Relaxed structures from a DFT study of the reaction O-VOCl2* + H → O-VOCl* + HCl (ligand's removal by a hydrogen atom; following O-H* + VOCl3 → O-VOCl2* + HCl; the grafted V is bonded to one O of the surface) on α-cristobalite SiO2(101) with 4.9 single silanols per nm²

They can include metastable forms and reference structures, such as a clean host or a free molecule. Learned potentials proposed many of the starting structures, and made any amorphous part.

A slab (ClH15O65Si32V, net moment 1 μB), relaxed in r2SCAN+rVV10 with the first 40 atoms held:
114
Lattice="12.8567 0 0 -2.0524 12.6918 0 0 0 25" pbc="T T F"
H 7.08 2.814 6
H 3.353 5.987 6
H -0.375 9.16 6
H 8.755 12.333 6
H 1.73 0.184 6.474
H 10.859 3.357 6.474
H 7.132 6.53 6.474
H 3.405 9.703 6.474
O 5.86 1.102 7.332
O 2.133 4.275 7.332
O 11.262 7.448 7.332
O 7.535 10.621 7.332
Si 6.589 2.542 7.355
Si 2.862 5.715 7.355
Si -0.866 8.888 7.355
Si 8.264 12.061 7.355
Si 2.254 0.294 7.843
O 9.266 0.518 7.774
Si 11.383 3.467 7.843
O 5.539 3.691 7.774
Si 7.656 6.64 7.843
O 1.812 6.864 7.774
Si 3.929 9.813 7.843
O 10.942 10.037 7.774
O 0 2.816 7.898
O 9.129 5.989 7.898
O 5.402 9.162 7.898
O 1.675 12.335 7.898
Si 5.232 0.017 8.345
O 2.383 1.84 8.29
Si 1.505 3.19 8.345
O 11.512 5.013 8.29
Si 10.634 6.363 8.345
O 7.785 8.186 8.29
Si 6.907 9.536 8.345
O 4.058 11.358 8.29
O 7.806 2.577 8.414
O 4.078 5.75 8.414
O 0.351 8.923 8.414
O 9.48 12.096 8.414
Si 1.648 8.061 8.844
Si 9.108 1.719 8.859
O 10.409 2.675 8.863
Si 5.378 4.892 8.856
O 6.679 5.849 8.861
O 2.947 9.024 8.868
Si 10.781 11.239 8.851
O -0.77 12.191 8.866
O 5.19 0.647 9.828
O 1.534 3.866 9.804
O 10.668 7.023 9.814
O 6.915 10.177 9.826
O 1.432 7.449 10.321
O 8.946 1.16 10.369
O 5.205 4.316 10.356
O 10.614 10.663 10.354
O 0.168 2.175 11.242
O 9.215 5.374 11.229
Si 4.635 0.526 11.33
Si 0.885 3.626 11.254
Si 10 6.789 11.258
O 5.453 8.591 11.316
Si 6.273 9.985 11.295
O 1.825 11.787 11.519
O -0.176 4.8 11.584
O 8.992 8.002 11.59
O 5.296 11.23 11.621
O 3.611 1.716 11.675
Si 1.954 7.635 11.838
Si 9.464 1.393 11.892
Si 5.704 4.571 11.881
Si 11.086 10.879 11.887
O 3.424 7.023 12.032
O 10.943 0.796 12.118
O 7.168 3.942 12.126
O -0.291 10.25 12.136
O 9.562 2.964 12.249
O 5.845 6.146 12.197
O 2.083 9.218 12.172
O 5.888 0.614 12.334
O -1.613 12.439 12.256
Si 12.492 1.146 12.381
O 2.053 3.723 12.361
Si 8.711 4.33 12.37
O 11.166 6.808 12.381
Si 4.939 7.473 12.377
O 7.461 9.991 12.391
Si 1.258 10.57 12.381
Si -0.388 5.921 12.737
Si 3.358 2.873 12.799
O 0.903 6.9 12.823
Si 8.765 9.108 12.756
O 10.047 10.101 12.844
Si 5.091 12.364 12.763
O 8.454 0.606 12.88
O 4.651 3.84 12.866
O -0.127 1.816 13.842
O 8.93 5.024 13.828
O 4.977 8.045 13.886
O 1.516 10.997 13.995
H 0.787 1.828 14.166
O 2.927 2.244 14.222
H 9.824 4.964 14.192
O -0.748 5.218 14.158
O 8.453 8.383 14.171
O 4.668 11.666 14.157
H 8.713 7.462 14.278
H 5.821 8.287 14.281
H -0.305 4.395 14.387
H 1.155 10.368 14.644
H 3.556 1.705 14.742
V 3.098 11.771 15.061
O 4.609 0.53 15.429
Cl 2.677 10.218 16.592
